Computed values

- α-cristobalite SiO2(101) with 2.4 OSiMe3 and 2.4 OH per nm², C atom (in a molecule with no bond to the surface; bonded to 3 H and O; C-O 1.41 Å) of intact adsorbed Hf(OMe)4, coverage 0.61 per nm²: r2SCAN ΔSCF on r2SCAN+rVV10 geometries (remark: not checked against measurements; one of several forms of this termination) C 1s binding energy shift relative to C bonded to 3 H and O in gas-phase Hf(OMe)4 -1.38 eV, initial-state part of the C 1s shift (relative to C bonded to 3 H and O in gaseous Hf(OMe)4) -0.36 eV, final-state (screening) part of the C 1s shift (relative to C bonded to 3 H and O in gaseous Hf(OMe)4) -1.02 eV
- clean m-ZrO2(-111), C atom (bonded to 3 H and N; one of 3 alike) of intact adsorbed NMe3, coverage 0.75 per nm²: r2SCAN ΔSCF on r2SCAN+rVV10 geometries (remark: not checked against measurements) core-level C 1s binding-energy shift (relative to C bonded to 3 H and N in gaseous NMe3) -0.14 eV, initial-state part of the C 1s shift (relative to C bonded to 3 H and N in gaseous NMe3) 1.27 eV, final-state (screening) part of the C 1s shift (relative to C bonded to 3 H and N in gaseous NMe3) -1.41 eV